DFT results

| crystal | symmetry | method | formation energy from the elements [eV/atom] |
|---|---|---|---|
| SnGe$_2$O$_6$ | C222, orthorhombic | LDA | -1.65 |